HSE06 on r2SCAN geometries gives an O atom (bonded to 3 In; 3.29 Å from the defect) at interstitial H (charge -1; as H on metal; nearest metals In at 1.9 Å, In at 2.0 Å, In at 2.8 Å, In at 3.3 Å and In at 3.6 Å) in In2O3 in the amorphous state (remark: such values missed their lab check; a learned potential made the glass; usually not the lowest form at this charge) a quadrupole coupling C_Q of ¹⁷O of 5.56 MHz.

HSE06 on r2SCAN geometries gives an O atom (bonded to 2 Ga and 1 Zn; 3.05 Å from the defect) at interstitial H (charge +1; as a hydroxyl; nearest metals Zn at 2.5 Å, Ga at 2.5 Å, Ga at 2.6 Å, Zn at 2.6 Å and Ga at 2.7 Å) in amorphous mixed oxide of indium, gallium and zinc in the atomic proportions 1:4:1 (remark: such values missed their lab check; a learned potential made the glass) a quadrupole coupling C_Q of ¹⁷O of 5.94 MHz.

HSE06 on r2SCAN geometries predicts that an O atom (bonded to 1 In and 2 Ga; 2.50 Å from the defect) at interstitial H (charge -1; as H on metal; nearest metals Ga at 1.6 Å, Ga at 2.2 Å, Ga at 2.6 Å, In at 2.8 Å and Ga at 3.1 Å) in amorphous oxide of In and Ga in the atomic ratio 1:2 (remark: such values missed their lab check; a learned potential made the glass; usually not the lowest form at this charge) has a quadrupole coupling C_Q of ¹⁷O of 6.49 MHz.

DFT (r2SCAN) predicts that an O atom (bonded to 4 Zn; 3.35 Å from the defect) at an O vacancy with one H 2.3 Å away (charge -1; as H on metal; the missing O was bonded to 1 In and 4 Zn; the metals nearest to the vacant site are Zn at 1.5 Å, Zn at 1.7 Å, Zn at 2.0 Å, Zn at 2.4 Å and In at 2.4 Å) in amorphous oxide of In and Zn in the atomic ratio 1:5 (remark: such values missed their lab check; a learned potential made the glass; it may ionize in a larger cell; metals trap two of the electrons, and in HSE06 such forms are almost never as stable as charge +1) has a quadrupole coupling C_Q of ¹⁷O of -3.03 MHz and a field-gradient asymmetry η of 0.73.